First-principles data

crystal; symmetry; method; result
monoclinic BaHBrCl; Pm; optPBE-vdW; "Voigt–Reuss–Hill shear modulus 9.50 GPa; polycrystalline Young's modulus (Hill) 25.62 GPa; Poisson's ratio (Hill) 0.348; polycrystalline longitudinal elastic wave velocity vl 3.264 km s⁻¹; polycrystalline transverse sound velocity 1.577 km s⁻¹; elastic Debye temperature θD 174.7 K"
monoclinic CoRhNi4Al8; P2/m; PET-OMat-S (machine-learned potential); "Voigt–Reuss–Hill shear modulus 87.37 GPa; polycrystalline Young's modulus (Hill) 216.3 GPa; highest Γ-point phonon frequency of the simulation cell 395.0 cm⁻¹; alloy formation enthalpy from the R-3m parent compounds CoNi2Al4 and RhNi2Al4 2.211 meV/atom; Poisson's ratio (Hill) 0.238; polycrystalline longitudinal elastic wave velocity vl 6.859 km s⁻¹"
Ba4Bi2S; C2/m; PET-OMat-S+D3(BJ) (machine-learned potential); "Voigt–Reuss–Hill shear modulus 15.14 GPa; polycrystalline Young's modulus (Hill) 38.12 GPa; Poisson's ratio (Hill) 0.259; polycrystalline longitudinal elastic wave velocity vl 2.809 km s⁻¹; polycrystalline transverse sound velocity 1.601 km s⁻¹; elastic Debye temperature θD 154.7 K"
HfIrSb; P-42m; PET-OMat-S (machine-learned potential); "Voigt–Reuss–Hill shear modulus 62.31 GPa; polycrystalline Young's modulus (Hill) 163.3 GPa; elastic stiffness constant C11 233.0 GPa; elastic stiffness constant C12 101.9 GPa; elastic stiffness constant C13 100.4 GPa; elastic stiffness constant C33 221.8 GPa"